Computed values

YPt₉Ga₂ (space group P4/mmm); AM05; density of states within about 0.4 eV of the Fermi level: 0.575 states/eV per atom
YbAg₂Si₂ (space group I4/mmm), Li on the Ag site (Li_Ag), sublattice concentration 1/10; HSE; density of states within about 0.4 eV of the Fermi level: 0.275 states/eV per atom
La₂IrPd (space group P4/mmm); vdW-DF3-opt1; density of states within about 0.4 eV of the Fermi level: 0.608 states/eV per atom
La4RhO7 (space group C2/m), neutral H interstitial, 36-atom cell; GGA-PBEsol; density of states within about 0.4 eV of the Fermi level: 0.176 states/eV per atom
AgCu4Sn (space group F-43m); SOGGA; density of states within about 0.4 eV of the Fermi level: 0.362 states/eV per atom
GeSi₁₅ (space group R3), Al on the Si site (Al_Si) (site 5 of 7), sublattice concentration 1/30; r²SCAN+SOC (remark: doubtful); density of states within about 0.4 eV of the Fermi level: 0.136 states/eV per atom
La₄Ni₃Bi₈ (space group P4̄m2); GAM; density of states within about 0.4 eV of the Fermi level: 0.781 states/eV per atom
CoAg2Cu (space group P3m1), Cd substituting for Cu (next to 3 Ag, 3 Co and 6 Cu), 8.33% Cd; GGA-PBEsol (remark: doubtful: the cells may differ in a second way, such as a distortion that only some of them made, so their differences needn't come from the stated change); density of states within about 0.4 eV of the Fermi level: 0.610 states/eV per atom; spin polarisation near the Fermi level: -46.79 %; net spin moment of the cell: 20.75 μB
Y₂SiS (space group I4₁/amd); r²SCAN; density of states within about 0.4 eV of the Fermi level: 0.215 states/eV per atom
Y₂Nb₂C₃ (space group P1̄); r²SCAN+D3(BJ)-ATM; density of states within about 0.4 eV of the Fermi level: 0.422 states/eV per atom
MoAs₂ (space group C2/m), Se on the Mo site (Se_Mo), sublattice concentration 1/12; GGA-PBEsol; density of states within about 0.4 eV of the Fermi level: 0.423 states/eV per atom
Ti₃NbN₄ (space group Pm3̄m), Zr on the Ti site (Zr_Ti), sublattice concentration 1/12; HSE; density of states within about 0.4 eV of the Fermi level: 0.321 states/eV per atom
Pd₃Te₄ (space group Fd3̄m); r²SCAN; density of states within about 0.4 eV of the Fermi level: 0.549 states/eV per atom
UVMoO6 (space group Cm); r²SCAN (remark: doubtful); density of states within about 0.4 eV of the Fermi level: 0.403 states/eV per atom; spin polarisation near the Fermi level: 99.41 %
Mn₂Fe₄Pt₃Ni₃ (space group P4mm), Cu on the Ni site (Cu_Ni) (site 3 of 3), 16.7% Cu-doped; rMS-RPBEl; density of states within about 0.4 eV of the Fermi level: 0.678 states/eV per atom; spin polarisation near the Fermi level: -44.55 %; net spin moment of the cell: 43.93 μB; largest spin moment on one atom: 3.667 μB
PtTe (space group R-3m), Sn substituting for Te, 1 in 14; HSE06+D3(BJ); density of states within about 0.4 eV of the Fermi level: 0.371 states/eV per atom
GaAl₂N₂P (space group P3m1), neutral P self-interstitial (Pᵢ), cell size N_atoms = 24; optB86b-vdW; density of states within about 0.4 eV of the Fermi level: 0.085 states/eV per atom
KAg2 (space group P63/mmc), La substituting for K, 1 in 12; HSE12; density of states within about 0.4 eV of the Fermi level: 0.281 states/eV per atom
ScHf2N3 (space group P-3m1); r²SCAN; density of states within about 0.4 eV of the Fermi level: 0.264 states/eV per atom
Y₅P₄Sb (space group R3̄m); HSE; density of states within about 0.4 eV of the Fermi level: 0.118 states/eV per atom
Hf₃SiC (space group Cmcm); r²SCAN; density of states within about 0.4 eV of the Fermi level: 0.479 states/eV per atom
TiNb₂Ru₃ (space group P4/mmm); r²SCAN+rVV10; density of states within about 0.4 eV of the Fermi level: 0.860 states/eV per atom
Pd₁₂NiSn₃ (space group P4/mmm); GGA-PBEsol; density of states within about 0.4 eV of the Fermi level: 0.853 states/eV per atom
EuMg₂Sb₂ (space group P3̄m1), neutral vacancy on the Mg sublattice (V_Mg), cell size N_atoms = 30; GGA-PBEsol; density of states within about 0.4 eV of the Fermi level: 1.640 states/eV per atom; spin polarisation near the Fermi level: 94.77 %; net spin moment of the cell: 40.07 μB; largest spin moment on one atom: 6.761 μB